DFT results

Ni2PAs [Amm2], Amm2 order with 50% unlike pairs by PBE (remark: doubtful: it includes the strain energy of another functional's geometry) -> energy difference ΔE with respect to the Amm2 arrangement having 39% dissimilar-atom pairs -1.961 meV atom⁻¹